formula  case  theory  remark  quadrupole coupling C_Q of ¹⁷O [MHz]  field-gradient asymmetry η
a-InGaZnO4 cooled at a rate of 3 × 10¹² K/s  O atom (bonded to 2 In, 1 Ga and 1 Zn; 3.27 Å from the defect) at interstitial H (charge +1; as a hydroxyl; nearest metals Ga at 2.5 Å, Ga at 2.6 Å, In at 2.6 Å, In at 2.7 Å and In at 2.7 Å)  r²SCAN  such values missed their lab check; a learned potential made the glass  2.44  0.42